r²SCAN+U gives BaFe(PO4)2 in C2/m, monoclinic a free path beyond which half of the heat is carried at 300 K by the Boltzmann equation in r2SCAN+U of 4.7 nm and a share of the heat-carrying phonons' scattering that is by four-phonon collisions at 300 K by the Boltzmann equation in r2SCAN+U of 20.7 %.